HfSn3Te8 (R-3m) was studied in GGA-PBE, where its computed VBM–CBM gap equals 0.0 eV.

AlLa2PtSn2 (Imm2) was studied in GGA-PBE, where its computed VBM–CBM gap equals 0.0 eV.

As measured, RuSe2 (Pa-3) has a band gap of 0.9 eV. ruthenium diselenide (RuSe2) (P-3m1) was studied in LDA, where its computed VBM–CBM gap equals 0.0 eV.

SSe7W4 (P3m1) was studied in HSE06@PBE, where its computed VBM–CBM gap equals 1.2 eV.